With DFT (PBE), we obtain for O_i^× in hexagonal ZnSnN2 (space group No. 187) (32-site supercell, all Δμ = 0 relative to the elemental phases) a formation enthalpy of -0.23 eV.
With PBE+D3(BJ), we obtain for a 2D form of monoclinic Ga3SeS2 (space group No. 12) (number of layers: 1) a cleavage energy Ecl of 0.30 J m-2.
Calculations on O_N (next to 3 Si) in rhombohedral Hf3Si3N8 (space group No. 146) (1 in every 16 substituted) with DFT (PBEsol) yield an a of 9.197 Å, a c lattice constant of 6.682 Å, a ⟨d⟩ from the doped site to its 3 NNs of 1.881 Å and a relative change in volume per atom of 1.637 %.
With DFT (PBEsol), we obtain for a monoclinic Li2Au5(110) slab (space group No. 12) (8.0 Å thick film) a workfunction of 4.53 eV.
With DFT (PBEsol), we obtain for a monoclinic ZrTi3N4(010) slab (space group No. 12) (7.6 Å thick film) a surface energy of 2.95 J m-2.
Calculations on Sb_As^× in tetragonal Al2AsSb (space group No. 115) (32-site supercell, all Δμ = 0 relative to the elemental phases) with DFT-LDA (remark: doubtful: it includes the strain energy of another functional's geometry) yield a formation enthalpy of 0.39 eV.
Calculations on an orthorhombic NiSi(010) slab (space group No. 59) (16.3 Å thick film) with DFT (PBEsol) yield a surface energy of 1.91 J m-2.
With DFT (PBEsol), we obtain for tetragonal LiAg2Cd (space group No. 123) an average volume per atom of 16.5 Å³ per atom.